Simulation summary

monoclinic ZrO2 (P21/c, #14), Re_Zr, total magnetization (μB): 2 for q = -1, 1 for q = -2, metastable minimum for q = -1; r2SCAN meta-GGA (remark: one charge is never the lowest (negative U); the spin is unsure; such values missed their lab check); relaxation energy in charge state -1, from the equilibrium geometry of charge state -2 0.87 eV; SHR in charge state -1, from the geometry of charge state -2 30; effective phonon energy ħΩ in charge state -1, along the -1/-2 configuration coordinate 22 meV; effective phonon energy ħΩ in charge state -2, along the -1/-2 configuration coordinate 23 meV
alpha-Al2O3 (R-3c, #167), V_Al, spin state with total moment 1 μB for defect charge -2 and 0 μB for defect charge -3; r2SCAN meta-GGA (remark: less sure for a partly filled level; such values missed their lab check); relaxation energy in charge state -2, from the equilibrium geometry of charge state -3 0.55 eV; SHR in charge state -2, from the geometry of charge state -3 6.2; effective phonon energy ħΩ in charge state -2, along the -2/-3 configuration coordinate 62 meV; relaxation energy in charge state -3, from the equilibrium geometry of charge state -2 0.59 eV; SHR in charge state -3, from the geometry of charge state -2 6.5; effective phonon energy ħΩ in charge state -3, along the -2/-3 configuration coordinate 67 meV
diamond cubic Si (Fd-3m, #227), (Zn_Si–Pt_Si) defect complex, spin state with total moment 0 μB for defect charge 0 and 1 μB for defect charge -1; DD-r2SCAN (remark: such values missed their lab check); relaxation energy in charge state 0, from the equilibrium geometry of charge state -1 0.13 eV; SHR in charge state 0, from the geometry of charge state -1 12; effective phonon energy ħΩ in charge state 0, along the 0/-1 configuration coordinate 11 meV; relaxation energy in charge state -1, from the equilibrium geometry of charge state 0 0.13 eV; SHR in charge state -1, from the geometry of charge state 0 12; effective phonon energy ħΩ in charge state -1, along the 0/-1 configuration coordinate 10 meV
monoclinic HfO2, Se_O, 4-fold Hf-coordinated O site, mean distance 2.20 Å, total magnetic moment 1 μB for q = +5 and 0 μB for q = +4; HISS (remark: it has rearranged away from the named sites; one charge is never the lowest (negative U); an unsure charge correction; such values missed their lab check); relaxation energy in charge state +5, from the equilibrium geometry of charge state +4 0.94 eV; SHR in charge state +5, from the geometry of charge state +4 28; effective phonon energy ħΩ in charge state +5, along the +5/+4 configuration coordinate 27 meV; relaxation energy in charge state +4, from the equilibrium geometry of charge state +5 1.06 eV; SHR in charge state +4, from the geometry of charge state +5 30; effective phonon energy ħΩ in charge state +4, along the +5/+4 configuration coordinate 29 meV
diamond-cubic Ge, C_i, spin state with total moment 0 μB for defect charge 0 and 1 μB for defect charge -1; DD-r2SCAN (remark: the spin is unsure; a lower electronic state was found; such values missed their lab check); relaxation energy in charge state 0, from the equilibrium geometry of charge state -1 0.69 eV; relaxation energy in charge state -1, from the equilibrium geometry of charge state 0 0.23 eV
α-quartz SiO2 (P3221, #154), (V_O–B_Si) defect complex, total magnetization (μB): 0 for q = +1, 1 for q = 0, metastable minimum for q = 0; HSE06 hybrid DFT (remark: such values missed their lab check); relaxation energy in charge state +1, from the equilibrium geometry of charge state 0 2.99 eV
4H-SiC, Ir_i, total magnetization (μB): 1 for q = +2, 0 for q = +1, metastable minimum for q = +1; HSE06 hybrid DFT (remark: one charge is never the lowest (negative U); a lower electronic state was found; such values missed their lab check); relaxation energy in charge state +2, from the equilibrium geometry of charge state +1 0.74 eV; SHR in charge state +2, from the geometry of charge state +1 30; effective phonon energy ħΩ in charge state +2, along the +2/+1 configuration coordinate 22 meV; relaxation energy in charge state +1, from the equilibrium geometry of charge state +2 0.67 eV; SHR in charge state +1, from the geometry of charge state +2 24; effective phonon energy ħΩ in charge state +1, along the +2/+1 configuration coordinate 25 meV
β-Si3N4, Ti_i, total magnetization (μB): 2 for q = 0, 1 for q = -1, metastable minimum for q = -1; HISS (remark: one charge is never the lowest (negative U); such values missed their lab check); relaxation energy in charge state 0, from the equilibrium geometry of charge state -1 0.63 eV; SHR in charge state 0, from the geometry of charge state -1 11; effective phonon energy ħΩ in charge state 0, along the 0/-1 configuration coordinate 48 meV; relaxation energy in charge state -1, from the equilibrium geometry of charge state 0 0.56 eV; SHR in charge state -1, from the geometry of charge state 0 9.7; effective phonon energy ħΩ in charge state -1, along the 0/-1 configuration coordinate 44 meV
B4 ZnO, (H_i–V_O) defect complex, total magnetization (μB): 0 for q = +3, 1 for q = +2, metastable minimum for q = +2; HSE06 hybrid DFT (remark: one charge is never the lowest (negative U); the pair isn't bound at some charges; from an extrapolated curve; such values missed their lab check); relaxation energy in charge state +2, from the equilibrium geometry of charge state +3 0.90 eV; SHR in charge state +2, from the geometry of charge state +3 50
hafnon (HfSiO4), V_Si, total magnetization (μB): 1 for q = -1, 2 for q = -2, metastable minimum for q = -2; r2SCAN meta-GGA (remark: one charge is never the lowest (negative U); a lower electronic state was found; such values missed their lab check); relaxation energy in charge state -1, from the equilibrium geometry of charge state -2 1.08 eV; SHR in charge state -1, from the geometry of charge state -2 36; effective phonon energy ħΩ in charge state -1, along the -1/-2 configuration coordinate 24 meV; relaxation energy in charge state -2, from the equilibrium geometry of charge state -1 0.95 eV; SHR in charge state -2, from the geometry of charge state -1 33; effective phonon energy ħΩ in charge state -2, along the -1/-2 configuration coordinate 22 meV
wurtzite GaN (P63mc), interstitial W, net spin 1 μB at charge +1 and 0 μB at charge 0; DD-r2SCAN (remark: the same atoms are lower as another defect; such values missed their lab check); relaxation energy in charge state +1, from the equilibrium geometry of charge state 0 0.54 eV; SHR in charge state +1, from the geometry of charge state 0 17; effective phonon energy ħΩ in charge state +1, along the +1/0 configuration coordinate 25 meV; relaxation energy in charge state 0, from the equilibrium geometry of charge state +1 0.55 eV; SHR in charge state 0, from the geometry of charge state +1 18; effective phonon energy ħΩ in charge state 0, along the +1/0 configuration coordinate 25 meV
InGaZnO4 (P2/m, #10), (V_Zn–V_O) defect complex, ordered-cation cell, O site, neighbours 2 Ga + 2 Zn, d_avg = 1.99 Å, M = 0 μB (q = +2), M = 1 μB (q = +1), metastable at q = +2; HSE06 hybrid DFT (remark: may be a broken-symmetry spin state; one charge is never the lowest (negative U); from an extrapolated curve; such values missed their lab check); relaxation energy in charge state +2, from the equilibrium geometry of charge state +1 1.27 eV; SHR in charge state +2, from the geometry of charge state +1 47
HfZrO4 (Pc, #7), Co_Hf, spin state with total moment 4 μB for defect charge -1 and 3 μB for defect charge -2; HISS (remark: such values missed their lab check); relaxation energy in charge state -1, from the equilibrium geometry of charge state -2 1.11 eV; SHR in charge state -1, from the geometry of charge state -2 23; effective phonon energy ħΩ in charge state -1, along the -1/-2 configuration coordinate 42 meV; relaxation energy in charge state -2, from the equilibrium geometry of charge state -1 1.24 eV; SHR in charge state -2, from the geometry of charge state -1 27; effective phonon energy ħΩ in charge state -2, along the -1/-2 configuration coordinate 40 meV
w-AlN, Ca_Al, spin state with total moment 2 μB for defect charge +1 and 1 μB for defect charge 0; HSE06 hybrid DFT (remark: such values missed their lab check); relaxation energy in charge state +1, from the equilibrium geometry of charge state 0 0.65 eV; SHR in charge state +1, from the geometry of charge state 0 11; effective phonon energy ħΩ in charge state +1, along the +1/0 configuration coordinate 47 meV; relaxation energy in charge state 0, from the equilibrium geometry of charge state +1 0.69 eV; SHR in charge state 0, from the geometry of charge state +1 12; effective phonon energy ħΩ in charge state 0, along the +1/0 configuration coordinate 50 meV
monoclinic Ga2O3, V_O, O site with 4 Ga ligands, mean bond length 2.01 Å, net spin moment 0 μB when the charge is +2 and 1 μB when it is +1, metastable geometry at charge +1; HSE06 hybrid DFT (remark: one charge is never the lowest (negative U); from an extrapolated curve; such values missed their lab check); relaxation energy in charge state +1, from the equilibrium geometry of charge state +2 0.88 eV; SHR in charge state +1, from the geometry of charge state +2 30